bare TiN(100), reaction HfCpCl3 → C5H4Cl3Hf* + H* (by C-H scission, with the H going to the surface's N; HfCpCl3 = trichloro(cyclopentadienyl)hafnium), 1.16 nm² cell / r2SCAN+rVV10 / net Bader charge of the reacting Ti atom at the TS 1.81 e / net Bader charge of the reacting N atom at the TS -1.75 e / net Bader charge of the reacting C atom at the TS -0.56 e / net Bader charge of the reacting H atom at the TS 0.37 e
amorphous In-Ga-Zn-O (In:Ga:Zn = 1:3:6), Zn atom (bonded to 4 O; 3.44 Å from the defect) at an O vacancy (charge 0; the missing O was bonded to 1 Ga and 3 Zn; nearest metals Ga at 1.6 Å, Zn at 1.6 Å, Zn at 1.9 Å, Zn at 2.5 Å and Zn at 3.3 Å) / r2SCAN meta-GGA (remark: such values missed their lab check; a learned potential made the glass) / ⁶⁷Zn NMR quadrupolar coupling parameter C_Q 47.7 MHz / quadrupolar asymmetry parameter η_Q 0.34
Mo(110), with half a layer of O in threefold hollows (2×1), reacted InMe3 (split into CH3In (on Mo) and 2 × CH3 (on Mo)), coverage 0.89 per nm² / r2SCAN on r2SCAN+rVV10 geometries (remark: other products may be lower) / work function (WF) of the surface with the adsorbed species 4.15 eV
(0001) face of ruthenium with 25% of its hcp hollows filled by oxygen in a 2×2 superstructure, N atom (in H4NSi3; bonded to 3 Si, and to 2 Ru of the surface) of reacted trisilylamine (split into H4NSi3 (on O and Ru) and 5 × H (on Ru)), coverage 0.99 per nm² / PBEsol ΔSCF on r2SCAN+rVV10 geometries (remark: not checked against measurements; other products may be lower) / ΔE_B(N 1s) relative to N bound to 3 Si in SiH₃(NSi₂H₆)(g), with the adsorbate-free work function φ added to the Fermi-referenced E_B -1.12 eV